Within GGA-PBE, monoclinic Ga4Al4N2As5P (Cm) is found to have a mixing energy relative to Ga2Al2NP3 and Ga2Al2NAs3 in the Cm structure of 10.63 meV atom⁻¹.
monoclinic Ga2Al2NAs2P (Cm) was studied in MACE-MPA-0 (machine-learned potential), where its mixing energy relative to Ga2Al2NP3 and Ga2Al2NAs3 in the Cm structure equals 22.64 meV atom⁻¹.